gaseous Cr(acac)⁺, quintet, cation of: (acetylacetonato)chromium; ωB97X-D3(BJ); Cr-O distance (center to ligand): 1.855 Å; O-Cr-O angle: 96 degrees
gaseous CrOF2⁺, doublet, cation of: difluorooxochromium; ωB97X-D3(BJ); Cr-O distance: 1.491 Å; Cr-F distance (center to ligand): 1.658 Å; F-Cr-F angle: 112 degrees; F-Cr-O angle: 111 degrees
gaseous CrO2H2; PBE0-D3(BJ); Cr-O distance (centre to ligand): 1.535 Å; Cr-H distance (centre to ligand): 1.570 Å; intrinsic atomic orbital charge on the central Cr: 1.23 e; Bader charge on the central Cr: 1.83 e
gaseous CrO2Me2⁻, doublet, anion of: dimethyldioxochromium; ωB97X-D3(BJ); Cr-O distance (center to ligand): 1.593 Å; Cr-C distance (center to ligand): 2.029 Å; C-Cr-C angle: 96 degrees; C-Cr-O angle: 108 degrees; O-Cr-O angle: 124 degrees